Calculated properties

Calculations on Ca₂PdPt [Fm3̄m, no. 225] with PBEsol yield an average DOS within approximately ±0.2 eV of the Fermi level of 0.245 states/eV per atom, a free-carrier plasma energy averaged over all directions of 3.545 eV and a direction-averaged resistivity scaling figure of merit (ρ0λ) of 27.05 10⁻¹⁶ Ω m². With r2SCAN, we obtain for Y2LuAlO [P4/mmm] a theoretical density of 6.416 g/cc, an avg. NN distance rNN of 2.515 Å, an avg. distance from Y to its 2 NNs of 2.375 Å and an avg. distance from Lu to its 2 NNs of 2.270 Å. Calculations on Mg2HfZrN4 [P2/m] (+3.6% biaxial strain in the (010) plane, other dimensions held) with HSE06 yield a theoretical smallest direct gap of 2.070 eV. With GAM, we obtain for TaWMoN₃ [R3, no. 146] an average volume per atom of 10.5 Å^3/atom. With r2SCAN, we obtain for La₃O₄At [P4/mmm, no. 123] an a of 4.162 Å, a cell length c of 9.942 Å, a theoretical density of 6.659 g/cc and an avg. NN distance rNN of 2.533 Å. With revTPSS, we obtain for ScLa [P4/nmm, no. 129] an average DOS within approximately ±0.2 eV of the Fermi level of 1.831 states/eV per atom. With HSE06, we obtain for Nb2AsP [Imm2] a theoretical energy gap of 0.00 eV. Calculations on In3AlAsSb3 [P3m1] (on the lattice of Ga3AlAsSb3) with PET-OMAD-S (machine-learned potential) (remark: without LO-TO splitting) yield a maximum zone-center phonon frequency (no LO-TO splitting) of 362 cm^-1.